{"formula": "ordered Hf0.5Zr0.5O2", "sg": "Pc", "case": "gallium atom occupying a hafnium lattice site complexed with a tungsten atom occupying a hafnium lattice site, polar orthorhombic phase, Hf and Zr in alternate (001) planes, charge +1, atom: O with 1 Ga at 2.07 Å, 1 W at 2.18 Å and 2 Zr at 2.18 to 2.39 Å, 2.1 Å from the defect", "xc": "r2SCAN", "ground-state Bader charge of O [e]": -1.28, "Bader charge difference Δq of O (defective minus pristine crystal) [e]": 0.06}
{"formula": "TiO2 (anatase, (101) surface, no adsorbates)", "case": "ordered monolayer of the phosphonic acid C11H23O3P (R-PO(OH)2 → RPO3H* + H*, R = undec-10-enyl, H* on a surface anion)", "xc": "rev-vdW-DF2", "remark": "this kind of calculation missed its lab check; at one density or more, protons moved, so the layer isn't quite the equation's product", "grafting density σ with minimum energy per molecule (σ = 2.58, 3.45 or 5.17) [molecules/nm²]": 2.58}
{"formula": "H interstitial in amorphous In-Ga-Mg-O (In:Ga:Mg = 1:1:1)", "case": "N = 154 atoms, sample 6", "xc": "HISS + transition-state theory with r²SCAN prefactors", "remark": "a learned potential made the glass; the activation energy is too high, to judge by measurements on In-Ga-Zn oxides", "activation energy for defect diffusion (charge +1, 100–400 °C) [eV]": 1.24, "log10 of the Arrhenius prefactor of the diffusivity in cm²/s for charge +1 between 100 and 400 °C": -0.9}
{"formula": "tetragonal strontium titanate", "sg": "I4/mcm", "case": "rhenium atom occupying a titanium lattice site, charge 0, spin 3/2, about C4h symmetry, nucleus: Re with 6 O at 1.99 Å, part of the defect and with the most spin", "xc": "HSE06", "remark": "some of the distortion may be the host's own", "spin-up minus spin-down electron count in the atom's Voronoi cell [electrons]": 1.957, "Ns↑ − Ns↓ in the atom's PAW sphere [electrons]": 0.019, "Np↑ − Np↓ in the atom's PAW sphere [electrons]": 0.018, "d-orbital spin population in the atom's PAW sphere [electrons]": 2.035}